DFT results

| crystal | system | theory | result |
|---|---|---|---|
| wurtzite Al0.75Sc0.25N with P on 8.33% of the anion sites | stress-free, one quasi-random Al36Sc12P4N44 cell, uniform polarization reversal through the layered hexagonal structure | r²SCAN+rVV10 | transition-state cell volume normalized per cation site 22.62 Å³; (c/a)_TS 1.282; calculated band-gap energy (at the transition state) 1.5 eV |
| tetragonal P42/nmc ZrO2 with Ce substituting 6.25% of the cations | coherent with the (001) plane of the polar phase at -1% biaxial strain, in its own most stable orientation, one SQS supercell (Zr30Ce2O64) | r²SCAN+rVV10 | V/N_cation 33.76 Å³; average in-plane stress (positive = tensile, negative = compressive) -2.6 GPa |